Computed values

RPBE ΔSCF on r2SCAN+rVV10 geometries run on Mo(110), with half a layer of O in threefold hollows (2×1), C atom (bonded to 2 F, and to 2 Mo of the surface) of intact adsorbed CF2, coverage 0.89 per nm² (remark: not checked against measurements) finished: EB(C 1s) + Φ(adsorbate-free surface) − EB(C 1s of C bonded to 2 F in gas-phase CF2) = -6.94 eV
rev-vdW-DF2 run on clean platinum (111) surface, ordered monolayer of the alcohol C4H10O (R-OH → RO* + ½ H2, R = butyl), 5 molecules per nm², 1 per cell (remark: this kind of calculation missed its lab check) finished: monolayer thickness d between the uppermost atoms of the uncoated substrate and of the molecules, neglecting H = 6.0 Å